Computed values

1. ordered Hf0.5Zr0.5O2 (Pc), Mn_Hf center, polar orthorhombic phase, Hf and Zr in alternate (001) planes, charge -1, spin 2, about C1 symmetry, nucleus: Mn with 6 O at 1.93 to 2.44 Å, part of the defect and with the most spin: PBEsol on HSE06 geometries net spin on the atom (in its Voronoi cell) 3.688 electrons